DFT results

Crystal, Symmetry, System, Theory, "Closest tungsten–fluorine distance, charge state +5 [Å]", "Closest tungsten–fluorine distance, charge state +4 [Å]", "Closest tungsten–fluorine distance, charge state +3 [Å]", "Closest tungsten–fluorine distance, charge state +2 [Å]", "Closest tungsten–fluorine distance, charge state +1 [Å]", "Closest tungsten–fluorine distance, charge state 0 [Å]"
rutile MgF2, No. 136, W_{i} defect, DFT-r2SCAN, 1.89, 1.97, 2.02, 2.08, 2.14, 2.13